First-principles data

crystal  case  method  remark  electron affinity (from the bulk band edge, mean of both faces) [eV]
a free-standing (111) film of 5 cation layers cut from monoclinic (P21/c) Hf0.5Zr0.5O2  Hf and Zr in alternate planes, with 3 HCl taken up on each face per 49 Å² cell  r2SCAN+rVV10  not checked against measurements; sensitive to the arrangement of H; the k-mesh can miss a band edge  4.79